r2SCAN+rVV10 run on tetragonal PrOBr(001) on tetragonal SnO2(110) finished: work of interfacial separation = 0.349 J/m², closest atomic contact across the interface = 2.85 Å, interface dipole = -0.802 eV
HSE06 + spin-orbit coupling run on Zn0.6875Cd0.3125S0.3125Se0.6875/GaAs0.125P0.5Sb0.375 on Ge(110) finished: barrier height for holes going from Zn0.6875Cd0.3125S0.3125Se0.6875 to GaAs0.125P0.5Sb0.375 = -1.27 eV, calculated band gap of Zn0.6875Cd0.3125S0.3125Se0.6875 = 2.12 eV, calculated band gap of GaAs0.125P0.5Sb0.375 = 1.26 eV
r2SCAN with HSE06 band edges run on MoNi–amorphous HfO2 interface (remark: a learned potential made the glass; doubtful) finished: hole barrier height = 3.81 eV
r2SCAN+rVV10 with HSE06 band edges run on Imm2 SrSi6N8(100) on Ibam Ba2ZnAs2(010) finished: barrier height for holes going from SrSi6N8 to Ba2ZnAs2 = -2.13 eV, barrier height for electrons going from Ba2ZnAs2 to SrSi6N8 = 1.20 eV
r2SCAN+rVV10 run on hexagonal BN(0001) on rhombohedral CaCN2(01-12) finished: work of interfacial separation = 0.339 J/m², closest atomic contact across the interface = 2.97 Å, interface dipole = -0.105 eV
r2SCAN+rVV10 run on orthorhombic ZnSiN2(010) on cubic BAs(110) finished: work of interfacial separation = 1.87 J/m², closest atomic contact across the interface = 1.46 Å, interface dipole = -0.661 eV
r2SCAN+rVV10 run on cubic FeRh(100) on hexagonal SrAgP(10-10) finished: closest atomic contact across the interface = 2.31 Å, interface dipole = -0.0737 eV
r2SCAN+rVV10 with HSE06 band edges run on Fd-3m ScNi2(100) on P42/nmc HfO2(001) (remark: this method failed a lab check: a barrier's change between two metals on one substrate) finished: electron barrier height = 1.57 eV, hole barrier height = 4.73 eV
r2SCAN+rVV10 run on orthorhombic MoO3(100) on trigonal CaMg2N2(0001) finished: work of interfacial separation = 0.926 J/m², closest atomic contact across the interface = 2.07 Å, interface dipole = 2.69 eV
a learned potential, on a structure that it relaxed and DFT didn't run on MoCoP (#62), partner: Zn(0001), face: (0 1 1) finished: ML force field W_adh for the interface with Zn(0001) (MLFF-optimised structure, not re-optimised by DFT) = 2.18 J/m²
r2SCAN+rVV10 with HSE06 band edges run on PbO/MoSi2N4 heterobilayer (remark: this method failed a lab check: barrier for holes) finished: barrier height for holes going from MoSi2N4 to PbO = -0.700 eV
r2SCAN+rVV10 run on cubic MgSe(100) on cubic SrTiO3(100), lattice match 2 finished: work of interfacial separation = 0.680 J/m², closest atomic contact across the interface = 2.11 Å, interface dipole = 0.657 eV
r2SCAN+rVV10 with HSE06 band edges run on NiAl(110)/La2O3(0001) interface finished: electron barrier height = 1.87 eV
r2SCAN+rVV10 run on Imm2 Cu2GeTe3(010) on F-43m InP(110) finished: closest atomic contact across the interface = 2.23 Å, interface dipole = -0.385 eV
r2SCAN with HSE06 band edges run on HfGe2 on CdTe(001) (remark: this method failed a lab check: a barrier's change between two contacts on one III–V crystal; this method failed a lab check: a barrier's change between two nitrides or other such compounds on Si or Ge) finished: electron barrier height = 0.267 eV, hole barrier height = 0.976 eV
r2SCAN with hybrid band edges run on amorphous Al0.5Zn0.5O0.76N0.33/GaN (remark: a learned potential made the glass; this method failed a lab check: barrier for electrons) finished: CBO (barrier for electrons) = 0.739 eV
r2SCAN+rVV10 run on orthorhombic InBr(010) on tetragonal Ba3In2O6(001) finished: work of interfacial separation = 0.570 J/m², closest atomic contact across the interface = 2.20 Å, interface dipole = 1.41 eV
r2SCAN+rVV10 run on hexagonal NdGa2(10-11) on orthorhombic Cu2CdGeS4(010) finished: closest atomic contact across the interface = 2.35 Å, interface dipole = -0.832 eV
r2SCAN+rVV10 run on P63mc BeO(0001)B on P3221 SiO2(10-10), fit 4 finished: closest atomic contact across the interface = 1.47 Å
r2SCAN+rVV10 run on rhombohedral CdCN2(01-12) on SiO2(001) [P4_12_12] finished: closest atomic contact across the interface = 1.74 Å, interface dipole = -3.33 eV
r2SCAN+rVV10 run on hexagonal TiSe(10-10) on tetragonal Bi2O2Te(112) (remark: this method failed a lab check: work of separation) finished: work of interfacial separation = 0.767 J/m²
r2SCAN+rVV10 run on monoclinic HfSe3(001) on orthorhombic SiSe2(110) finished: work of interfacial separation = 0.188 J/m², closest atomic contact across the interface = 3.46 Å, interface dipole = 0.00670 eV
r2SCAN+rVV10 with HSE06 band edges run on cubic SrS(100) with a chalcopyrite MgGeAs2(001) overlayer finished: barrier height for holes going from MgGeAs2 to SrS = 2.15 eV, barrier height for electrons going from SrS to MgGeAs2 = 0.246 eV
r2SCAN+rVV10 run on β-WP2(111) on cubic AuZn(111) finished: work of interfacial separation = 1.93 J/m², closest atomic contact across the interface = 2.37 Å, Φ(WP2) − Φ(AuZn) = 0.213 eV